At the PET-OMat-S (machine-learned potential) level, Ir10WV in #44 shows a volume per atom of 14.5 A^3/atom.